Task: estimate the r2SCAN result for ScInSn2 (space group P4/mmm, no. 123).
Answer: shear modulus 18 GPa and Young's modulus 49 GPa

Q: What does r2SCAN give for NaB2F7 (space group Pc)?
A: The shear modulus is 5 GPa and the Young's modulus is 13 GPa.

Task: estimate the PBE result for β-Cr2N (space group P-31m) (no spin).
Answer: shear modulus 143 GPa and Young's modulus 368 GPa
Experimentally, Cr2N (hexagonal, P-31m) has a Young's modulus of 313.8 GPa.

Q: What does r2SCAN give for LiRuSn4 (space group I4/mcm, no. 140)?
A: The shear modulus is 53 GPa and the Young's modulus is 129 GPa.

Task: estimate the r2SCAN result for alpha-lead fluoride (space group Pnma, no. 62).
Answer: shear modulus 17 GPa and Young's modulus 46 GPa
Experimentally, PbF2 (phase not stated) has a Young's modulus of 59.8 GPa. Experimentally, PbF2 (β, Fm-3m) has a shear modulus of 22.7 GPa.

Q: What does r2SCAN give for LuPt2Cd (space group I4/mmm, no. 139)?
A: The shear modulus is 55 GPa and the Young's modulus is 147 GPa.

Task: estimate the r2SCAN result for ThSi (space group Pnma).
Answer: shear modulus 37 GPa and Young's modulus 98 GPa

Task: estimate the r2SCAN+rVV10 result for V2OTe2 (space group I4/mmm, no. 139).
Answer: shear modulus 30 GPa and Young's modulus 73 GPa

Task: estimate the r2SCAN result for titanite-type CaSi2O5.
Answer: shear modulus 77 GPa and Young's modulus 201 GPa

Q: What does PBE give for DyMoB3 (space group P21/m, no. 11)?
A: The shear modulus is 154 GPa and the Young's modulus is 367 GPa.

Task: estimate the r2SCAN result for Pt3O4 (platinum(II,IV) oxide) (space group Pm-3n, no. 223).
Answer: shear modulus 62 GPa and Young's modulus 171 GPa

Task: estimate the r2SCAN result for LiAlH4 (space group Cc).
Answer: shear modulus 2.4 GPa and Young's modulus 6 GPa

Task: estimate the r2SCAN result for ScPt2In (space group Fm-3m).
Answer: shear modulus 28 GPa and Young's modulus 78 GPa

Task: estimate the r2SCAN result for YCuIn (space group P-62m, no. 189) (spin-paired calculation).
Answer: shear modulus 48 GPa and Young's modulus 121 GPa

Task: estimate the r2SCAN result for BaSr2WO6 (space group R3).
Answer: shear modulus 39.3 GPa and Young's modulus 105 GPa

Task: estimate the r2SCAN result for GdRh2Si (space group R-3m, no. 166).
Answer: shear modulus 72.9 GPa and Young's modulus 190 GPa

Q: What does r2SCAN+U give for CoSn(BO3)2 (space group R-3, no. 148)?
A: The shear modulus is 82 GPa and the Young's modulus is 213 GPa.

Q: What does r2SCAN give for NaPt6Zn4In (space group I4/mmm, no. 139)?
A: The shear modulus is 61.6 GPa and the Young's modulus is 164 GPa.

Task: estimate the PBE result for cryolite-type sodium yttrium chloride (space group P21/c, no. 14).
Answer: shear modulus 8.7 GPa and Young's modulus 22 GPa

Q: What does r2SCAN give for VMo4AlC4 (space group R3m, no. 160) (spin-paired calculation)?
A: The shear modulus is 162 GPa and the Young's modulus is 406 GPa.

Q: What does PBE give for CsCl-type ErMg?
A: The shear modulus is 21 GPa and the Young's modulus is 54 GPa.

Q: What does r2SCAN give for EuCl3 (europium(III) chloride) (space group P63/m, no. 176)?
A: The shear modulus is 18 GPa and the Young's modulus is 45 GPa.

Q: What does r2SCAN give for alpha-lead dioxide (space group Pbcn, no. 60)?
A: The shear modulus is 46 GPa and the Young's modulus is 123 GPa.

Task: estimate the r2SCAN+rVV10 result for Rb3Cr5O10 (space group Cm, no. 8).
Answer: shear modulus 37 GPa and Young's modulus 99 GPa